{"compound": "Pt3S4Te2", "space_group": "C2/m", "system": "neutral S vacancy, 27-atom cell", "method": "r2SCAN+D3(BJ)", "theoretical energy gap between occupied and unoccupied states [eV]": 0.000}
{"compound": "In3Ga3As2Sb4", "space_group": "P3m1, no. 156", "system": "In-site Al (site 1 of 3), 1/9 substitution", "method": "LDA", "theoretical energy gap between occupied and unoccupied states [eV]": 0.000}
{"compound": "ZrTe5", "space_group": "Cmcm, no. 63", "method": "r2SCAN+D3(BJ)-ATM", "theoretical energy gap between occupied and unoccupied states [eV]": 0.000}
{"compound": "Ta2Nb2As5P3", "space_group": "Cm", "method": "rev-vdW-DF2", "theoretical energy gap between occupied and unoccupied states [eV]": 0.000}
{"compound": "In2SbBi", "space_group": "P-4m2", "system": "Tl substituting for In, 1 in 16", "method": "LDA", "theoretical energy gap between occupied and unoccupied states [eV]": 0.000}
{"compound": "InGa4P4Sb", "space_group": "Imm2, no. 44", "system": "neutral Ga-on-P antisite defect (next to 4 Ga), 30-atom host supercell", "method": "LDA", "theoretical energy gap between occupied and unoccupied states [eV]": 0.000}
{"compound": "In4PAsSb2", "space_group": "P-4m2, no. 115", "system": "In-site Si (next to 2 P and 2 Sb), 1/16 substitution", "method": "r2SCAN", "theoretical energy gap between occupied and unoccupied states [eV]": 0.000}
{"compound": "Ga3As2Sb", "space_group": "R3, no. 146", "system": "neutral Sb self-interstitial, 24-atom host supercell", "method": "HSE06", "theoretical energy gap between occupied and unoccupied states [eV]": 0.000}
{"compound": "HoBi2O4Cl", "space_group": "P4/mmm, no. 123", "system": "Ho-site Ca, 1/4 substitution", "method": "PBEsol", "theoretical energy gap between occupied and unoccupied states [eV]": 0.000}
{"compound": "BeZnS2", "space_group": "Pna2_1, no. 33", "system": "Zn-site Sb, 1/8 substitution", "method": "vdW-DF-cx+U", "theoretical energy gap between occupied and unoccupied states [eV]": 0.311}
{"compound": "TiPdSi", "space_group": "Pnma, no. 62", "system": "Si-site Ge, 1/8 substitution", "method": "PBEsol", "theoretical energy gap between occupied and unoccupied states [eV]": 0.000}
{"compound": "WMo2SnS8", "space_group": "P-6m2", "method": "r2SCAN+D3(BJ)", "theoretical energy gap between occupied and unoccupied states [eV]": 0.137}